When Hf3VRh4 (space group I4/mmm) is calculated with DFT (PBEsol), the stiffness matrix element C33 is 264.9 GPa, the stiffness matrix element C44 is 74.01 GPa, the Poisson's ratio from the Hill-averaged bulk and shear moduli is 0.364, the polycrystalline longitudinal elastic wave velocity vl is 4.608 km/s, the polycrystalline shear wave velocity is 2.132 km/s and the Debye temperature derived from elastic moduli is 283.2 K.

We ran DFT (PBEsol) on Ba2NiZn3Si2 (space group P3m1) and found that its stiffness matrix element C33 is 67.18 GPa, its stiffness matrix element C44 is 20.68 GPa, its Poisson's ratio from the Hill-averaged bulk and shear moduli is 0.304, its polycrystalline longitudinal elastic wave velocity vl is 3.972 km/s, its polycrystalline shear wave velocity is 2.109 km/s and its Debye temperature derived from elastic moduli is 250.9 K.